Mn2FeCo9 [P4/mmm] | SevenNet-0 (machine-learned potential) | elastic modulus C44 95.51 GPa
CoAg [P-6m2] | EAM (force field) | elastic modulus C44 37.50 GPa
Au4NBr [P-43m] | LDA | elastic modulus C44 0.94 GPa | polycrystalline Poisson's ratio ν (Hill average) 0.495 | longitudinal wave speed cL in a polycrystal 2.818 km/s | polycrystalline transverse sound velocity 0.292 km/s | θD from elastic constants 35.56 K
Hg2Zn5STe6 [R3m] | Stillinger-Weber (force field) | elastic modulus C44 18.16 GPa
Cs3Sr [Pm-3m], using the Rb3Sr cell parameters | r2SCAN | elastic modulus C44 3.48 GPa | polycrystalline Poisson's ratio ν (Hill average) 0.334
HfZrN2 [P4/mmm] | PET-MAD-S 1.6 (machine-learned potential) | elastic modulus C44 91.57 GPa | polycrystalline Poisson's ratio ν (Hill average) 0.253 | longitudinal wave speed cL in a polycrystal 6.131 km/s | polycrystalline transverse sound velocity 3.527 km/s | θD from elastic constants 510.9 K
Eu2STe [P4/mmm] | PET-OMat-S (machine-learned potential) | elastic modulus C44 18.94 GPa | polycrystalline Poisson's ratio ν (Hill average) 0.221 | longitudinal wave speed cL in a polycrystal 3.524 km/s | polycrystalline transverse sound velocity 2.109 km/s | θD from elastic constants 221.8 K
platinum disulfide [P-3m1] | LDA | elastic modulus C44 68.02 GPa | polycrystalline Poisson's ratio ν (Hill average) 0.208
WMoAl10 [P312] | PET-OMat-S (machine-learned potential) | elastic modulus C44 110.8 GPa
InGa3B2As6 [P3m1] | PET-OMAD-S (machine-learned potential) | elastic modulus C44 34.38 GPa | polycrystalline Poisson's ratio ν (Hill average) 0.271 | Vickers hardness predicted by an empirical model 6.026 GPa | longitudinal wave speed cL in a polycrystal 4.847 km/s | polycrystalline transverse sound velocity 2.717 km/s | θD from elastic constants 329.7 K
alpha-tantalum | WC | elastic modulus C44 78.67 GPa | polycrystalline Poisson's ratio ν (Hill average) 0.349 | longitudinal wave speed cL in a polycrystal 4.219 km/s | polycrystalline transverse sound velocity 2.033 km/s | θD from elastic constants 260.7 K; vs lab value: C44 81.8 GPa (single crystal, 298 K, adiabatic), Poisson's ratio 0.35 (annealed), longitudinal speed of sound 4100 m/s (bcc), transverse speed of sound 2.07 km/s (ultrasonic), Debye temperature 245 K (bcc, calorimetric, approximate)
Al3As2Sb [P3m1] | SevenNet-l3i5 (machine-learned potential) | elastic modulus C44 24.17 GPa | polycrystalline Poisson's ratio ν (Hill average) 0.301 | Vickers hardness predicted by an empirical model 4.026 GPa | longitudinal wave speed cL in a polycrystal 4.986 km/s | polycrystalline transverse sound velocity 2.660 km/s | θD from elastic constants 299.1 K
Ga3Al2P3Sb2 [R3m] | PET-OMat-S (machine-learned potential) | elastic modulus C44 30.37 GPa
NiCu2Al [R-3m] | EAM (force field) | elastic modulus C44 20.33 GPa | polycrystalline Poisson's ratio ν (Hill average) 0.344 | longitudinal wave speed cL in a polycrystal 4.045 km/s | polycrystalline transverse sound velocity 1.974 km/s | θD from elastic constants 282.5 K
IrCo3Si4 [R3] | GFN1-xTB (tight binding) | elastic modulus C44 66.08 GPa | polycrystalline Poisson's ratio ν (Hill average) 0.339 | longitudinal wave speed cL in a polycrystal 5.594 km/s | polycrystalline transverse sound velocity 2.764 km/s | θD from elastic constants 399.4 K
In3P2Sb [P3m1] | PET-OMat-S (machine-learned potential) | elastic modulus C44 22.83 GPa